Calculated properties

compound	space group	functional	remark	result
farringtonite-type MgCo2(PO4)2	-	r2SCAN+U	-	band gap pressure coefficient -10.3 meV/GPa; computed band gap volume deformation potential 0.83 eV; computed slope of the minimum direct gap vs. ln(V/V0) 0.85 eV; d(log moment)/d(log volume) 0.01; B 80.2 GPa
C7H5NdO7S	P-1	r2SCAN+rVV10	4f levels left out	band gap pressure coefficient -9.4 meV/GPa; computed band gap volume deformation potential 0.35 eV; computed slope of the minimum direct gap vs. ln(V/V0) 0.03 eV; B 37.6 GPa
ZrRhBi	F-43m	r2SCAN meta-GGA	-	band gap pressure coefficient 8.6 meV/GPa; computed band gap volume deformation potential -1.15 eV; computed slope of the minimum direct gap vs. ln(V/V0) -8.12 eV; B 134 GPa
monoclinic cesium tin chloride	-	r2SCAN+rVV10	-	band gap pressure coefficient -231 meV/GPa; computed band gap volume deformation potential 2.86 eV; computed slope of the minimum direct gap vs. ln(V/V0) 2.76 eV; B 12.4 GPa
Rb4CdBr6	R-3c, no. 167	r2SCAN+rVV10	-	band gap pressure coefficient 68.9 meV/GPa; computed band gap volume deformation potential -1.16 eV; computed slope of the minimum direct gap vs. ln(V/V0) -1.18 eV; B 16.8 GPa
Sn2As2Te5	P-3m1, no. 164	r2SCAN+rVV10	-	band gap pressure coefficient -95.7 meV/GPa; computed band gap volume deformation potential 3.57 eV; B 37.3 GPa
SrNiN3	C2/m, no. 12	r2SCAN meta-GGA	-	band gap pressure coefficient -21.2 meV/GPa; computed band gap volume deformation potential 0.90 eV; computed slope of the minimum direct gap vs. ln(V/V0) 1.24 eV; B 42.3 GPa
La3GeS6	Cmc21	r2SCAN+rVV10	-	band gap pressure coefficient -31.2 meV/GPa; computed band gap volume deformation potential 1.82 eV; computed slope of the minimum direct gap vs. ln(V/V0) 0.71 eV; d(log moment)/d(log volume) 0.76; B 58.4 GPa